First-principles data

Formula, Symmetry, Case, Functional, Remark, Result
gas-phase dissociation n-C3F7⁻ → C2F4 + CF3⁻, -, parent molecule: heptafluoropropyl radical, ωB97M-V//ωB97X-D3(BJ), not checked against measurements, 0 K dissociation energy 2.00 eV
rutile-structured TiO₂, -, "(100) film at +0.5% biaxial strain, space group Pnnm", HSE06 on r2SCAN+rVV10 geometries, not checked against measurements, calculated band gap 3.40 eV
dissociation of adsorbed CH₃CH₂CH₂ into adsorbed CH₃CHCH₂ and H on the Al/Sc-terminated Al₃Sc(111) surface, -, -, harmonic transition-state theory on r2SCAN+rVV10//rev-vdW-DF2, the same calculation in rev-vdW-DF2 missed its lab check on barriers, log10 of the forward rate constant in s⁻¹ at 200 °C 5.9; log10 of the forward rate constant in s⁻¹ at 300 °C 7.3; log10 of the forward rate constant in s⁻¹ at 400 °C 8.3; base-10 logarithm of the per-site reverse rate constant in s⁻¹ at 300 °C and unit coverages 6.8
gas-phase dissociation Ta(NtBu)(NEt2) → Ta(NtBu) + NEt2, -, -, r2SCAN-D4//ωB97X-D3(BJ), not checked against measurements, "bond strength (BDE, 0 K) 3.75 eV"
diamond (C), -, "substitutional Sc, μ_i = μ_i(pure element) for every species", r2SCAN with HSE06 band edges, not converged with the cell's size; not checked against measurements, defect formation energy at mid-gap 11.47 eV; q minimizing the formation energy E_f(q) at E_F = E_g/2 above the VBM -1 e
alpha-quartz SiO2, P3221, "Pb on Si's site, net spin 0 μB at charge 0 and 1 μB at charge -1", DD-r2SCAN, "other motions may carry the capture; one vibration describes it poorly; such barriers missed their lab check, and real ones can be far lower", "Marcus electron-capture barrier, q = 0 0.86 eV"
amorphous indium gallium zinc oxide with an atomic ratio of In:Ga:Zn = 5:1:6, -, "In atom (bonded to 6 O; to 5 O without the defect; 3.78 Å from the defect) at an O vacancy holding one H (charge -1; as H on metal; the missing O was bonded to 3 In; nearest metals In at 1.9 Å, In at 2.2 Å, In at 2.4 Å, In at 2.5 Å and Ga at 3.6 Å)", HSE06 on r2SCAN geometries, "such values missed their lab check, which had only other elements; a learned potential made the glass; it may ionize in a larger cell; metals trap two of the electrons, and in HSE06 such forms are almost never as stable as charge +1; includes a lasting rearrangement of the glass", C_Q (e²qQ/h) of ¹¹⁵In -134 MHz
CCN* → CN* + C* on Al/Co-terminated CoAl(110), -, -, optB88-vdW//rev-vdW-DF2, the same calculation in rev-vdW-DF2 missed its lab check, forward activation barrier from the adsorbed reactant 1.19 eV
amorphous oxide of In and Ga in the atomic ratio 1:5, -, "O atom (bonded to 3 Ga; 3.36 Å from the defect) at interstitial H (charge +1; as a hydroxyl; nearest metals Ga at 2.4 Å, Ga at 2.6 Å, In at 2.7 Å, Ga at 2.9 Å and Ga at 3.6 Å)", LAK on r2SCAN geometries, such values missed their lab check; a learned potential made the glass, ¹⁷O NMR quadrupolar coupling parameter C_Q 4.38 MHz
"HfO₂(001) in the monoclinic phase, hydroxylated with 7.6 bridge-site OH per nm²", -, "etch step HCl(g) → Cl (on 1 Hf) + H (on 1 O) (HCl splitting its H-Cl bond, starting over Hf and O), lateral cell area of 1.06 nm²", r2SCAN+rVV10, not checked against measurements, binding energy of the reactant on the surface before reaction (negative if bound) -0.40 eV; reaction energy referenced to the separated reactants -1.60 eV
amorphous indium gallium zinc oxide with an atomic ratio of In:Ga:Zn = 4:2:3, -, "Zn atom (bonded to 5 O; to 4 O without the defect; 3.96 Å from the defect) at an O vacancy holding one H (charge +1; as H on metal; the missing O was bonded to 1 In, 1 Ga and 1 Zn; nearest metals Ga at 1.9 Å, Zn at 2.3 Å, In at 2.6 Å, Zn at 3.0 Å and In at 3.5 Å)", HSE06 on r2SCAN geometries, such values missed their lab check; a learned potential made the glass, C_Q(⁶⁷Zn) 19.1 MHz
zincblende Si₀.₅Ge₀.₅, -, "Zr interstitial, ordered phase of the alloy, lowest-energy point on the hopping path", HSE, not checked against measurements, "algebraically smallest eigenvalue of P_ij, the elastic dipole tensor, in the 0 charge state (positive if the crystal expands) 7.4 eV; P_2 (q = 0), elastic dipole tensor eigenvalue with P_1 ≤ P_2 ≤ P_3 (positive for expansion) 8.9 eV; maximum eigenvalue of the elastic dipole tensor P_ij for q = 0 (positive = expansive) 8.9 eV"
amorphous indium gallium zinc oxide with an atomic ratio of In:Ga:Zn = 1:4:1, -, "Ga atom (with a share of the trapped electrons; neighbours O at 1.86, 1.91 and 1.97 Å; nearest metal Ga at 2.44 Å; 1.61 Å from the defect) at an O vacancy holding one H (charge -1; as H on metal; the missing O was bonded to 3 Ga; nearest metals Ga at 1.5 Å, Ga at 1.6 Å, Ga at 2.1 Å, Ga at 2.7 Å and Ga at 3.4 Å)", r²SCAN, "a learned potential made the glass; metals trap two of the electrons, and in HSE06 such forms are almost never as stable as charge +1", sphere-projected s population difference for the same atom (defective minus defect-free) 0.10
amorphous Al₂O₃ film surface with an areal OH density of 7.2/nm², -, "inhibitor layer of 1-hexyne (bound by BuCCH + H* → C6H11*), lateral cell area: 1.11 nm²", HSE06-D3(BJ)//r2SCAN+rVV10, r2SCAN+rVV10 missed its lab check on layers' densities and losses; one patch of a glass that a learned potential made; sensitive to the site; the slab has a lower form; this layer may not form, "ΔE_rxn per added molecule, 0 → 0.9 nm⁻² -2.22 eV; ΔE_rxn per added molecule, 0.9 → 1.8 nm⁻² -2.17 eV; ΔE_rxn per added molecule, 1.8 → 2.7 nm⁻² -1.87 eV; ΔE_rxn per added molecule, 2.7 → 3.6 nm⁻² -1.86 eV; ΔE_rxn per added molecule, 3.6 → 4.5 nm⁻² -1.26 eV"
unmodified β-Ga₂O₃(010) surface, -, "reaction Ga* + 3 HCl(g) + NH3(g) → Ga vacancy holding 3 H + GaCl3(NH3)(g) at a top Ga atom (originally bonded to 3 O), lateral cell area of 1.37 nm²", ωB97M-V//r2SCAN+rVV10, "not checked against measurements; the surface is metastable, as it has a lower form", overall reaction energy per removed atom -5.29 eV
"t-ZrO₂ (101) slab in vacuum (P42/nmc, 5 cation layers)", -, "Miller indices referred to a 3.6 × 3.6 × 5.2 Å cell, under +1.5% biaxial strain, clean surfaces", r2SCAN+rVV10, not checked against measurements; it may have no barrier to the lower form; only metastable; the k-mesh can miss a band edge, ionization energy averaged over both surfaces 7.07 eV; electron affinity χ (two-surface average) 2.75 eV; calculated band gap (counting any surface states) 4.31 eV
an O vacancy near the interface of amorphous Al2O3 on amorphous In3GaZn2O8, -, 1.3 Å into the amorphous Al2O3 from interface 1, HSE, one site in one model; one charge is only metastable; this method missed its lab check, +1/0 trap level above the valence band edge of amorphous In₃GaZn₂O₈ 2.71 eV
Ru, P63/mmc, "in shear on (0001) along [1-100], other stresses relaxed", r²SCAN, this method missed its lab check, theoretical shear strength at the first true-stress peak 17.8 GPa; τ_ideal/G 0.090
elementary step AlH₂I* + * → AlH₂* + I* on Mo(110), -, -, RPBE//rev-vdW-DF2, this method puts whole depositions too far uphill; a bond is so stretched that an adsorbate may be little more than its pieces, reaction energy for separately adsorbed reactants and products -0.23 eV
"Y:Hf₀.₅Zr₀.₅O₂ in the antipolar Pbca phase, 6.25 cation% Y, with compensating V_O on 1.56% of O sites", -, "lattice-matched to the polar phase's (111) plane under +1% biaxial strain, own minimum-energy orientation, cation disorder from a single Hf₁₅Zr₁₅Y₂O₆₃ SQS", r2SCAN+rVV10, -, effective coordination number (ECN) of Y 6.4; average bond length l_av of Y 2.267 angstrom; effective coordination number (ECN) of Hf 6.8; average bond length l_av of Hf 2.140 angstrom; effective coordination number (ECN) of Zr 6.7; average bond length l_av of Zr 2.153 angstrom
the reaction C2H5* → C2H4* + H* on Co/Si-terminated CoSi(100), -, -, RPBE//rev-vdW-DF2, not checked against measurements, reaction energy for separately adsorbed reactants and products 0.14 eV
"oxygen interstitial defect in a-In-Zn-O, In/Zn = 2/1", -, "at a site where it rests at charge 0 as a peroxide ion, with O bonded to Zn at 2.02 Å, In at 2.31 Å, and O bonded to In at 2.12 Å, Zn at 2.15 Å, Zn at 2.16 Å", r²SCAN, "a learned potential made the glass; not checked against measurements, and a related check on crystals missed; the RPA puts such levels lower in energy; one site in one model", (0/−2) thermodynamic transition level below the conduction band edge 0.36 eV
polar orthorhombic (Pca21) ZrO2 with In on 6.25% of the cation sites and Nb on 6.25% of the cation sites, -, "stress-free, one quasi-random Zr28In2Nb2O64 cell, single domain, axis 1 the long one and 3 along the polarization as counted from fluorite", HSE, not checked against measurements, "piezoelectric charge coefficient (d33) -1.7 pm/V; piezoelectric charge coefficient (d31) -7.2 pm/V; piezoelectric charge coefficient (d32) -2.2 pm/V; piezoelectric charge coefficient (d15) -5.2 pm/V; piezoelectric charge coefficient (d24) 7.7 pm/V; d33,f with in-plane substrate clamping, along c -4.01 pm/V"
carbon-doped oxide (SiCOH) with one CH3 per Si (amorphous Si₂₂C₂₂O₃₃H₆₆ model), -, "one CH4 molecule, at the migration bottleneck of one glass model, centred 1.79 Å from the nearest atom before gas insertion, tightest contact 2.25 Å from guest H to host O", r2SCAN on r2SCAN+rVV10 geometries, "not checked against measurements; the glass is a bond-switching model; one of the path's saddles is unconfirmed, so the barrier may be too low; a lower path may be missing", "permeation energy barrier ΔE_perm (top of the easiest pathway through the glass, with the free gas as zero) 0.56 eV; activation energy for diffusion, from the most stable site to the top of the easiest path through the glass 0.64 eV"